Crystal	Space group	Theory	Volume [Å³/atom]
NbV₅O₁₅	No. 8	r2SCAN	13.1
Zr₂Ir	No. 140	r2SCAN	20.4
LaMgPt	No. 189	r2SCAN	23.5
Ti₂Ta₂O₉	No. 12	HSE06	12.6